r2SCAN+D3(BJ)-ATM predicts that a Ga atom occupying a Cd lattice site in MgCdZnS$_3$ (Cm) (doped with 25% gallium) has a calculated largest spacing between adjacent energy levels near the Fermi level of 2.210 eV and a calculated HOMO-LUMO gap of 0.000 eV.
r2SCAN gives the (100) surface plane of V$_9$Ir (C2/m) (d$_{slab}$ = 18.0 Å) a work function φ of 3.8 eV.
HSE12s predicts that a Si atom occupying a C lattice site (site 2 of 3) in Ta$_4$TiC$_5$ (R$\bar{3}$m) (1-in-20 replacement) has an electronic DOS in a window of about ±0.4 eV centered on the Fermi energy of 0.254 states/eV per atom.
B1WC gives Sb4Te2Se (C2/m) (remark: doubtful) a calculated largest spacing between adjacent energy levels near the Fermi level of 0.264 eV and a calculated HOMO-LUMO gap of 0.264 eV.
TASK predicts that a Te atom occupying a Br lattice site in a sheet of Sr$_2$SeBr$_2$ (1-in-14 replacement) has a total spin moment m$_s$ of the cell of 1 μB.
r2SCAN gives a Sn atom occupying a Tl lattice site in PdAgTl$_2$Cl$_6$ (Fm$\bar{3}$m) (1-in-8 replacement) (remark: doubtful) a ΔE$_{sub}$ of 1.1 eV.
HSE06 gives UPd2Ga (Pnma, No. 62) an electronic DOS in a window of about ±0.4 eV centered on the Fermi energy of 0.433 states/eV per atom, a spin polarisation in the vicinity of the Fermi level of 6.36 % and a maximum spin magnetic moment on a single atom of 2.059 μB.
HISS gives an atomically thin sheet of CrGe$_2$F$_6$ (P$\bar{1}$) (2 ML) an E$_{vac}$ − E$_{VBM}$ of 6.1 eV.
PET-MAD-S 1.6 (machine-learned potential) predicts that RbLi2F3 (I4/mmm) has an enthalpy of formation of -3.1 eV per atom.
PBEsol gives a Te atom occupying a Br lattice site in Li$_5$NBr$_2$ (Immm) (1-in-8 replacement) a total spin moment m$_s$ of the cell of 1 μB and a maximum spin magnetic moment on a single atom of 0.206 μB.
AM05 gives Ti$_4$MoAl$_3$ (Cm) an electronic DOS in a window of about ±0.4 eV centered on the Fermi energy of 0.868 states/eV per atom.
MS-B86bl predicts that a Ta atom occupying a Ti lattice site in pseudobrookite-type Al$_2$TiO$_5$ (1-in-6 replacement) (remark: doubtful: it includes the strain energy of another functional's geometry) has a ΔE$_{sub}$ of 2.1 eV.
HSE06+D3 predicts that rock-salt BaO (Fm-3m) has a volume of 21 Å3/atom.
HSE06 gives the (10$\bar{1}$0) surface plane of In$_2$Se (P$\bar{3}$m1) (d$_{slab}$ = 10.5 Å) a work function φ of 3.7 eV.
rev-vdW-DF2 gives a Sn atom occupying a Ga lattice site in Zr$_4$ZnGa (I422) (1-in-4 replacement) an electronic DOS in a window of about ±0.4 eV centered on the Fermi energy of 1.194 states/eV per atom.
r2SCAN predicts that a neutral vacancy on the Al sublattice (site 2 of 5) in ordered Ga$_{0.375}$Al$_{0.625}$P$_{0.75}$As$_{0.25}$ (Pm) (vs. pure elements, 32 atoms/cell) has an energy of formation of 5.5 eV.